| Formula | Symmetry | Theory | Magnetic moment [μB/atom] |
|---|---|---|---|
| trigonal Y3As2Te | #164 | r2SCAN+rVV10 | 0.0 |